Computed values

Calculations on C12H19NOZn in P-1 with r²SCAN+rVV10 yield an elastic constant (C11) of 15.2 GPa, an elastic constant (C12) of 8.4 GPa, an elastic constant (C13) of 11.5 GPa, an elastic constant (C22) of 21.1 GPa, an elastic constant (C23) of 5.9 GPa and an elastic constant (C33) of 22.6 GPa.